Calculated properties

* aluminum nitride, Cl_N defect, charge -1, spin 1/2, about Cs symmetry, nucleus: Al with 4 N at 1.92 to 2.03 Å, 2.69 Å from the atom with the most spin: HSE06 (remark: the isotropic part lacks core polarization) aluminum-27 A-tensor principal value closest to zero -24.9 MHz, intermediate-magnitude principal value of the ²⁷Al hyperfine tensor -25.5 MHz, largest-magnitude principal value of the ²⁷Al hyperfine tensor -32.6 MHz
* α-alumina (#167), (N_O + N_O) complex, charge -1, spin 1/2, about C1 symmetry, nucleus: Al with 2 N at 1.84 to 1.99 Å and 4 O at 1.87 to 2.09 Å, 1.99 Å from the atom with the most spin: HSE06 (remark: the isotropic part lacks core polarization) aluminum-27 A-tensor principal value closest to zero -26.2 MHz, intermediate-magnitude principal value of the ²⁷Al hyperfine tensor -33.2 MHz, largest-magnitude principal value of the ²⁷Al hyperfine tensor -33.6 MHz